{"compound": "amorphous Ga-Zn oxide (Ga:Zn = 1:2)", "system": "O atom (neighbours Ga at 1.87 Å (which has 4 O), Zn at 1.94 Å (4 O), Zn at 2.02 Å (4 O), Zn at 2.06 Å (4 O)), defect-free, quenched sample 6", "method": "LAK ΔSCF on r2SCAN geometries", "remark": "not checked against measurements; a learned potential made the glass", "oxygen 1s core-level binding energy minus its mean value in the film without defects [eV]": 0.47}
{"compound": "reaction Rh(C2H4)2(Cp)* → Rh(C2H4)2* + (Cp)* on Rh(211) precovered with 7.9 NH per nm²", "system": "surface cell area 1.78 nm²", "method": "rev-vdW-DF2", "remark": "this method missed its lab check on clean surfaces' barriers", "transition-state energy relative to the adsorbed reactant [eV]": 0.95}
{"compound": "homogeneous gas-phase protolytic reaction between Mo(CH2CHCH2)4 and HCl producing Mo(CH2CHCH2)3Cl and CH3CHCH2", "method": "transition-state theory with Eckart tunneling on ωB97M-V//ωB97X-D3(BJ)", "remark": "this method missed its lab check on rates", "log10 of the high-pressure-limit rate constant (cm³ molecule⁻¹ s⁻¹) at 100 °C": -25.0, "log10 of the high-pressure-limit rate constant (cm³ molecule⁻¹ s⁻¹) at 200 °C": -22.4, "log10 of the high-pressure-limit rate constant (cm³ molecule⁻¹ s⁻¹) at 300 °C": -20.7, "log10 of the high-pressure-limit rate constant (cm³ molecule⁻¹ s⁻¹) at 400 °C": -19.5}
{"compound": "an extra Ti atom in fluorosilicate glass (SiOF) with 7% F", "system": "charge 0, mean over cells' lowest sites", "method": "DFT (r2SCAN)", "remark": "the glass is a bond-switching model", "Bader charge of Ti [e]": 1.46, "N↑ − N↓ [μB]": 2}
{"compound": "gas-phase ligand exchange MoO2(acac)2 + BH3 → MoH(O)2(acac) + BH2OC(CH3)(CHC(CH3)(O))", "system": "acac: acetylacetonate", "method": "ωB97X-D3(BJ)", "interatomic distance R(Mo-H) of the newly created bond in the first product [Å]": 1.70, "Mayer bond order between the newly bonded Mo and H atoms in the first product": 0.92, "Mo Hirshfeld charge (first product) [e]": 0.86, "length of the newly formed B–O bond in the second product [Å]": 1.53, "Mayer bond order of the new B-O bond in the second product": 1.58, "Hirshfeld (stockholder) charge on the second product's B atom [e]": 0.06}
{"compound": "reaction TiF4* + H* → TiF3* + HF* on Al-terminated γ-TiAl(110) precovered with 8.8 H per nm²", "system": "surface cell area 1.37 nm²", "method": "optB88-vdW//rev-vdW-DF2", "remark": "the same calculation in rev-vdW-DF2 missed its lab check on clean surfaces' barriers; a lower path, on which other bonds change too, may exist; only an estimate, as no saddle converged", "activation energy E_a (reference: reactants adsorbed separately) [eV]": 2.44, "transition-state destabilisation relative to the clean surface, both energies referenced to the gas (positive = less stable) [eV]": -0.23}
{"compound": "monoclinic HfO2", "system": "Al(Hf)-Cu(i), charge +3, spin 1/2, about C1 symmetry, nucleus: O with 3 Hf at 2.05 to 2.14 Å, 2.53 Å from the atom with the most spin", "method": "PBEsol on HSE06 geometries", "¹⁷O isotropic hyperfine coupling constant [MHz]": -13.3, "anisotropic ¹⁷O hyperfine coupling constant b (A∥ = a + 2b) [MHz]": -24.8, "oxygen-17 quadrupole coupling constant (QCC) [MHz]": -1.88, "net spin within the atom's Voronoi cell [electrons]": 0.159}
{"compound": "B4 ZnO", "system": "Ga(Zn)-V(O), net spin moment: 1 μB for charge +2, 0 μB for charge +1", "method": "HISS", "remark": "one charge is never the lowest (negative U); the pair isn't bound at some charges; such values missed their lab check", "vertical photoluminescence energy for electron capture at charge +2 [eV]": 0.75, "E_opt (vertical), electron photoionization to the conduction band from charge +1 [eV]": 3.28, "E_em for hole capture at q = +1 (vertical, if radiative) [eV]": 0.18, "vertical optical ionization energy, hole to the valence band, initial charge state +2 [eV]": 2.71}
{"compound": "amorphous In-Ga-Zn oxide (In:Ga:Zn = 10:1:1)", "system": "O atom (bonded to 3 In and 1 Zn; 3.85 Å from the defect) at an O vacancy (charge 0; the missing O was bonded to 3 In and 1 Zn; nearest metals In at 2.1 Å, In at 2.1 Å, Zn at 2.6 Å, In at 2.9 Å and Zn at 3.7 Å)", "method": "DFT (r2SCAN)", "remark": "such values missed their lab check; a learned potential made the glass", "¹⁷O quadrupole coupling constant (C_Q) [MHz]": 3.31, "asymmetry parameter of the nuclear quadrupole interaction": 0.65}
{"compound": "α-Al2O3", "system": "point defect Pd(Al), charge 0, spin 1/2, about C1 symmetry, nucleus: O with 4 Al at 1.85 to 1.98 Å, 4.7 Å from the atom with the most spin", "method": "hybrid DFT (HSE06)", "¹⁷O isotropic hyperfine coupling constant [MHz]": -3.54, "anisotropic ¹⁷O hyperfine coupling constant b (A∥ = a + 2b) [MHz]": -1.36, "oxygen-17 quadrupole coupling constant (QCC) [MHz]": 2.80, "nuclear quadrupole coupling asymmetry η": 0.43, "net spin within the atom's Voronoi cell [electrons]": 0.007, "local p-channel spin population (PAW-sphere projection) [electrons]": 0.006}
{"compound": "Zn grain-boundary diffusion in the Σ = 11 (113)[1-10] symmetric tilt GB of FCC Cu", "method": "RPBE", "remark": "the same calculation in r2SCAN missed its lab check", "Zn_Cu–V_Cu pair migration barrier along [1-10] [eV]": 0.32, "Zn_Cu–V_Cu pair migration barrier along [33-2] [eV]": 0.75, "Zn interstitial(cy) migration barrier along [1-10] [eV]": 0.56, "Zn interstitial(cy) migration barrier along [33-2] [eV]": 0.57}
{"compound": "beta-Ga2O3", "system": "Be(Ga)-Cl(O), charge +2, at a 4-fold site of Ga and a 3-fold site of O, C1 symmetry, local vibrational mode: the highest of 2", "method": "HSE06 at r2SCAN's lattice", "remark": "its lab check passed, but had no case like this; the ground state's spin is unsure", "harm. freq. [cm^-1]": 896}
{"compound": "one B atom on free-standing monolayer H-phase WS2 with the closest cross-face pair of S vacancies", "method": "r2SCAN+rVV10", "remark": "r2SCAN+rVV10 missed the one such barrier measured; bonds of the sheet break open", "energy at the translocation transition state referenced to the gas-phase atom [eV]": -4.68, "energy at the highest point of the path through the sheet, relative to an adatom on the pristine sheet [eV]": -2.62}
{"compound": "reaction of H3O⁺(aq) with the SiO2 model cluster Si(OSiH3)F2-OSiH3 that hydrolyzes the Si–O bond", "system": "etchant at 1 mol/L, no additional explicit waters, associative path", "method": "ωB97M-V/C-PCM//B3LYP-D4", "remark": "this method missed its lab check; with so few waters the barrier may be far off", "Gibbs energy of activation at 25 °C taken as the largest increase from the reactants or any preceding minimum [kJ/mol]": 86.0, "log10 of the Eyring rate constant per bond (s⁻¹) at 25 °C and 1 M etchant": -2.3}
{"compound": "HfSiO4", "space_group": "I41/amd, #141", "system": "F(O)-H(i), charge -1, spin 1/2, about C1 symmetry, nucleus: Hf with 7 O at 2.16 to 2.34 Å and 1 F at 2.26 Å, with the most spin", "method": "hybrid DFT (HSE06)", "remark": "hardly checked against measurements for such a metal; this charge is never the stable one; the orbital term is left out, and may be large; the isotropic part lacks core polarization", "principal component of A(¹⁷⁷Hf) with the smallest absolute value [MHz]": -7.63, "¹⁷⁷Hf principal hyperfine coupling constant (middle by magnitude) [MHz]": -26.9, "hafnium-177 hyperfine interaction tensor eigenvalue farthest from zero [MHz]": -61.7}
{"compound": "aqueous Cd(OH)(H2O)2-SH + HCl reaction (Cd–S cleavage, CdS cluster model)", "system": "with 3 extra waters treated explicitly, 1 mol L⁻¹ preassembled etchant, metal first coordinates the incoming group", "method": "r2SCAN-D4/SMD//B3LYP-D4", "remark": "this method missed its lab check; includes the metal's uptake of water; the metal may hold too few waters", "Gibbs free energy of the reactant complex relative to the separated reactants at 25 °C [kJ/mol]": -68.6, "G(TS1) − G(separated reactants) for Cd–Cl formation at 25 °C [kJ/mol]": -61.9, "ΔG(INT) relative to isolated reactants (bond unbroken, new metal-bound group other than H₂O, T = 25 °C) [kJ/mol]": -84.2, "Gibbs energy of the Cd–S cleavage transition state (TS2) at 25 °C measured from the reactants at infinite separation [kJ/mol]": -25.9, "Gibbs free energy of the product complex relative to the separated reactants at 25 °C [kJ/mol]": -31.0}
{"compound": "GeO2 on Ge(001)", "system": "O atom (bonded to 2 Ge at 1.72 to 1.73 Å with an angle of 158°; 3.6 Å from the defect's centre; 2.9 Å into the amorphous GeO2 from the interface) at a Ge dangling bond (backed by two Ge and one O) with added F (charge 0; 0.1 Å into the Ge from the interface) in a stack", "method": "PBEsol ΔSCF on HSE06 geometries", "remark": "atoms' shifts narrowly missed their lab check; one small model of the interface", "O 1s core-electron binding energy shift (ΔCEBE), zeroed at the interior average of the amorphous GeO2 film without the defect [eV]": -0.17, "initial-state component of the O 1s binding-energy shift, referenced to the average peak position inside the pristine a-GeO2 [eV]": -0.21, "total minus initial-state O 1s BE shift, both measured from the mean line inside the amorphous GeO2 with the defect absent [eV]": 0.04}
{"compound": "ordered Sc0.125Al0.875N", "space_group": "Cm, #8", "system": "point defect Li(Sc), ordered alloy", "method": "DD-RSH-CAM", "(0/-1) defect level above the top of the valence band [eV]": 1.94, "(0/-1) defect level below the bottom of the conduction band [eV]": 4.07, "(-1/-2) defect level above the top of the valence band [eV]": 2.63, "(-1/-2) defect level below the bottom of the conduction band [eV]": 3.37}
{"compound": "Pd(111) (clean surface)", "system": "W atom (in Cl4W; bonded to 4 Cl, and to 4 Pd of the surface) of the adsorbed product of the step WCl5 → WCl4* + Cl*, adsorbate coverage of 0.95 per nm²", "method": "PBEsol ΔSCF on r2SCAN+rVV10 geometries", "remark": "its lab check passed, but had no case like this; its calibration, in a metal, may not carry over; the product may have lower forms; less sure for a transition metal in a compound", "W 4f7/2 BE (vs. E_F, one-point calibration to experiment) [eV]": 32.61}
{"compound": "gaseous W(CO)3", "system": "name: tricarbonyltungsten", "method": "binary-encounter-Bethe (BEB) theory on G0W0 levels//ωB97X-D3(BJ)", "remark": "not checked against measurements", "electron-impact TICS at 50 eV [Å²]": 15.4, "electron-impact TICS at 70 eV [Å²]": 16.4, "electron-impact TICS at 100 eV [Å²]": 16.2, "electron-impact TICS at 200 eV [Å²]": 13.2, "electron-impact TICS at 500 eV [Å²]": 8.00, "electron-impact TICS at 1000 eV [Å²]": 4.91}
{"compound": "gaseous Si(NH2)4", "system": "name: tetraaminosilane", "method": "G0W0@ωB97X-D3(BJ)//ωB97X-D3(BJ)", "remark": "not checked against measurements", "binding energy of occupied level 9, counted from the highest, with levels of like energy grouped [eV]": 26.1, "binding energy of occupied level 10, counted from the highest, with levels of like energy grouped [eV]": 27.2}
{"compound": "cubic ZnSe", "system": "Cl(Se)-N(Se), charge 0, Cs symmetry, local vibrational mode: the highest of 4, mainly a stretch of Zn-N", "method": "DFT (r2SCAN)", "fractional contribution of the defect's nitrogen atom to the kinetic energy of the mode": 0.91, "mode KE fraction on one Zn (1.92 Å from defect N)": 0.07, "angle of the mode eigenvector to a ⟨100⟩ axis at the defect's nitrogen atom [deg]": 27}
{"compound": "wurtzite AlN alloyed with Sr and Sn at 12.5% and 12.5% of the cation sites, respectively", "system": "stress-free, single Al36Sr6Sn6N48 special quasirandom structure, collective polarization reversal through the hexagonal-BN-like intermediate", "method": "r2SCAN+rVV10", "remark": "this method missed its lab check; real films switch at far lower fields", "intrinsic coercive field from max. dE/dP along the path, forward switching [MV/cm]": 41.2, "intrinsic coercive field for backward switching, from the steepest slope of the energy path [MV/cm]": 43.0}
{"compound": "bilayer of α-In2Se3-type In2Te3 (fourfold side up) on α-In2Se3-type In2Te3 (fourfold side down) midway between AbBcA BcAaB and AbBcA CaBbC stacking", "system": "stacking sequence read from the bottom up, capital letters denote anions", "method": "rev-vdW-DF2", "remark": "not checked against measurements; a layer's own planes slip at some shifts, so it may keep its form only by symmetry; sensitive to the choice of valence shells", "interlayer separation measured between the facing planes of atoms [Å]": 2.921}
{"compound": "a Ga vacancy near the interface of Al2SiO5 on GaN(0001)", "system": "6.1 Å into the GaN from interface 1, the Ga face, (0001), of GaN against Al2SiO5, at a site bonded to 4 N, Fermi level at the VBM of GaN, against α-Ga", "method": "DFT (r2SCAN)", "remark": "one site in one model; the defect moves or rebonds away from this site; not checked against measurements", "formation energy for a defect charge of +2 [eV]": 6.72}
{"compound": "rutile tin(IV) oxide", "space_group": "P4₂/mnm, tetragonal", "system": "rhenium atom occupying a tin lattice site, net spin 1 μB at charge +2 and 2 μB at charge +1", "method": "r2SCAN + one-dimensional multiphonon theory with HSE06 coupling", "remark": "other routes probably dominate; such values missed their lab check badly, and real capture can be far faster", "electron capture cross-section σ_n at room temperature via direct multiphonon emission, defect charge q = +2 before capture [cm²]": 2e-19}
{"compound": "substitutional S on the O site near the interface of amorphous HfO2 on monolayer MoS2", "system": "at a depth of 1.2 Å in amorphous HfO2 from interface 1, 3-fold coordinated by Hf", "method": "HSE06+D3(BJ)", "remark": "one site in one model; a metastable level; includes a wider rearrangement of the stack; not converged with the cell's size; this method missed its lab check", "ε(+4/+3) − E_VBM (monolayer MoS2) [eV]": 1.98, "E_CBM(monolayer MoS2) − ε(+4/+3) [eV]": 0.14, "thermodynamic charge-state transition energy (+4/+3) measured from the valence band top of amorphous HfO2 [eV]": 2.81, "E_CBM(a-HfO2) − ε(+4/+3) [eV]": 2.75, "ε(+3/+2) − E_VBM (monolayer MoS2) [eV]": 0.44, "E_CBM(monolayer MoS2) − ε(+3/+2) [eV]": 1.68}
{"compound": "(Sc, P)-codoped t-HfO2 (P42/nmc) with dopants on 3.12% and 3.12% of cation sites, respectively", "system": "unstressed, disorder represented by a single Hf30ScPO64 quasirandom cell", "method": "r2SCAN+rVV10", "effective coordination number around Sc": 6.5, "average bond distance of Sc to its bonded neighbors [Å]": 2.167, "effective coordination number around Hf": 6.5, "average bond distance of Hf to its bonded neighbors [Å]": 2.128, "effective coordination number around P": 4.0, "average bond distance of P to its bonded neighbors [Å]": 1.563}
{"compound": "amorphous Al2O3 on an amorphous InGaZnO4 substrate", "system": "O atom (bonded to 3 Al at 1.77 to 1.88 Å; 4.1 Å from the defect's centre; 3.7 Å into the amorphous Al2O3 from the interface) at an O vacancy with added 2 F (charge 0; 2.4 Å into the amorphous Al2O3 from the interface) in a stack", "method": "hybrid DFT (HSE06)", "remark": "one small model of the interface", "ground-state intrinsic atomic orbital (IAO) charge on the oxygen atom [e]": -0.88}
{"compound": "zinc-blende GaAs", "space_group": "F-43m, #216", "system": "As(Ga)-Be(Ga), charge 0, spin 1/2, about Cs symmetry, nucleus: As with 4 As at 2.52 to 2.58 Å, part of the defect, 2.58 Å from the atom with the most spin", "method": "r2SCAN on HSE06 geometries", "remark": "the isotropic part lacks core polarization; in a test radical the isotropic part was over 25% off the all-electron value", "Fermi contact hyperfine constant of ⁷⁵As [MHz]": 2696, "⁷⁵As anisotropic HFCC (A∥ − A_iso)/2 [MHz]": 3.81}
{"compound": "reaction Si2H6* → 2 SiH3* on Si-terminated MnP-type RhSi(011) (axes b < a < c) precovered with 12.6 Si per nm²", "system": "surface cell area 1.58 nm²", "method": "r2SCAN+rVV10//rev-vdW-DF2", "remark": "not checked against measurements; the search may have missed a lower arrangement of the layer", "energy change of the surface reaction, each species adsorbed on its own [eV]": -1.18}
{"compound": "a-InGaZnO (In:Ga:Zn = 2:1:1)", "system": "In atom (bonded to 6 O; 3.56 Å from the defect) at two interstitial H from a split H2 (charge 0; as one H on metal and a hydroxyl; the metals nearest to either H are In at 1.7 Å, Zn at 2.5 Å, Ga at 2.6 Å, In at 2.6 Å and Ga at 3.0 Å)", "method": "DFT (r2SCAN)", "remark": "such values missed their lab check, which had only other elements; a learned potential made the glass; the structure isn't a minimum in HSE06", "C_Q (e²qQ/h) of ¹¹⁵In [MHz]": 327, "asymmetry parameter of the nuclear quadrupole interaction": 0.34}